At the r2SCAN, against HSE06's band edges level, interstitial N in CeNBr (space group P4/nmm) (remark: relaxed again to a c axis 13% longer than its try's) shows a defect's donor level, below the conduction-band bottom of 1.06 eV, a defect's acceptor level, above the valence-band top of 1.47 eV and a defect's deepest level, from the nearer band edge of 1.23 eV.
At the r2SCAN, against HSE06's band edges level, interstitial Cu (Cu_i) in orthorhombic La3InO6 (space group Cmc2_1) shows a defect's donor level, below the conduction-band bottom of 0.89 eV, a defect's acceptor level, above the valence-band top of 3.39 eV and a defect's deepest level, from the nearer band edge of 1.73 eV.